Computed values

Formula  Symmetry  Case  Functional  Remark  Result
CSi11  #156  -  GFN1-xTB (tight binding)  -  density of states within about 0.4 eV of the Fermi energy 0.097 states/eV per atom
CuIrSrZn  #160  (11-20)-oriented surface, 8.6 Å film  r2SCAN+SOC  -  density of states within about 0.2 eV of the Fermi energy 0.486 states/eV per atom
Co3Mn2Ni3  #99  Cu incorporated on the Co sublattice (next to 4 Co, 4 Mn and 4 Ni), 16.7% Cu  rev-vdW-DF2  -  density of states within about 0.4 eV of the Fermi energy 1.287 states/eV per atom; degree of spin polarisation around E_F 30.73 %; net μ_spin per cell 13.97 μ_B; largest atomic spin magnetic moment 2.639 μ_B
Ni7Sn  P-6m2  -  r2SCAN meta-GGA  -  cell length a 5.092 Å; lattice parameter c 4.144 Å
germanium ditelluride  #122  -  MACE-MPA-0 (machine-learned potential)  doubtful: it relaxed to a cell whose proportions differ from the given one's by over 8%  average volume per atom 35.2 Å^3/atom
Ga2Ru2Sc  #127  (100)-oriented surface, 10.6 Å film  DFT (PBEsol)  -  E_vac − E_F 4.56 eV
Cs2PoAt6  Fm-3m  -  optB88-vdW  doubtful  directionally averaged hole effective mass (harmonic mean) 0.763 m_0
Al4AsGa4P7  #160  neutral Ga vacancy (site 1 of 4), 48-atom cell, from the pure elements  DFT (PBEsol)  -  energy of formation 4.30 eV